Calculated properties

crystal	symmetry	theory	MAE per unit volume [MJ/m³]	magnetic anisotropy ΔE [meV per magnetic atom]
Mn1 Nb4 Pt5	P4/mmm	r2SCAN with spin–orbit coupling	-0.23	-0.22